Simulation summary

low-density non-crystalline InGaZnO₄ (mass density 5.24 g/cm³), O atom (bonded to 2 In and 1 Ga at 1.88 to 2.14 Å), defect-free quenched configuration #6; LAK on r2SCAN geometries (remark: such values missed their lab check; a learned potential made the glass; the sign means little, as η is near 1); ¹⁷O quadrupole coupling C_Q (eQV_zz/h): -3.64 MHz